K6CuSi2O8 [P-1]
functional: DD-PBE0
theoretical widest gap in the density of states around EF: 6.068 eV
theoretical energy gap between occupied and unoccupied states: 6.068 eV
max. atomic spin moment ms: 0.746 μB

HfZrSn2S8 [I-4m2, tetragonal]
functional: DD-r2SCANH
theoretical widest gap in the density of states around EF: 1.975 eV
theoretical energy gap between occupied and unoccupied states: 1.975 eV

demicheleite-(Cl) (BiSCl) [Pnma, orthorhombic], magnesium on the bismuth site (MgBi), 25% Mg doping
functional: HSE06+D3(BJ)
theoretical widest gap in the density of states around EF: 1.371 eV
theoretical energy gap between occupied and unoccupied states: 0.711 eV
net magnetic moment of the simulation cell (spin only): 1 μB
max. atomic spin moment ms: 0.425 μB
lab value: undoped BiSCl (SbSI type, Pnma): band gap 1.89 eV

LaNiO6At [P312, trigonal]
functional: HSE
theoretical widest gap in the density of states around EF: 1.276 eV
theoretical energy gap between occupied and unoccupied states: 1.276 eV

Lu3Au3Sb4 [I-43d, cubic], scandium on the lutetium site (ScLu), on 1 of 12 sublattice sites
functional: r²SCAN
theoretical widest gap in the density of states around EF: 0.768 eV
theoretical energy gap between occupied and unoccupied states: 0.768 eV

Ag2CdSnSSe3 [Cm, monoclinic], iron on the tin site (FeSn), on 1 of 4 sublattice sites
functional: HSE
theoretical widest gap in the density of states around EF: 0.782 eV
theoretical energy gap between occupied and unoccupied states: 0.000 eV
net magnetic moment of the simulation cell (spin only): 4 μB
max. atomic spin moment ms: 3.776 μB

WSTe [P1, triclinic], antimony on the tellurium site (SbTe) (site 1 of 4), on 1 of 8 sublattice sites
functional: r2SCAN+rVV10
theoretical widest gap in the density of states around EF: 0.571 eV
theoretical energy gap between occupied and unoccupied states: 0.000 eV

Hg3Zn2Te5 [Cm, monoclinic]
functional: HSE
theoretical widest gap in the density of states around EF: 0.562 eV
theoretical energy gap between occupied and unoccupied states: 0.562 eV

In2Ga3Al3P8 [Pm, monoclinic], cadmium on the indium site (CdIn) (site 1 of 2), on 1 of 4 sublattice sites
functional: HSE
theoretical widest gap in the density of states around EF: 1.811 eV
theoretical energy gap between occupied and unoccupied states: 0.000 eV

In2GaAlSb4 [P-4m2, tetragonal]
functional: RS-DDH
theoretical widest gap in the density of states around EF: 0.449 eV
theoretical energy gap between occupied and unoccupied states: 0.449 eV

chalcopyrite-type CuPN2, indium on the copper site (InCu), 25% In doping
functional: HSE
theoretical widest gap in the density of states around EF: 1.255 eV
theoretical energy gap between occupied and unoccupied states: 0.955 eV

Pb6Sn2Se7Te [Pm], neutral Sn-on-Pb antisite (site 3 of 6), 32-atom cell
functional: HSE
theoretical widest gap in the density of states around EF: 0.559 eV
theoretical energy gap between occupied and unoccupied states: 0.559 eV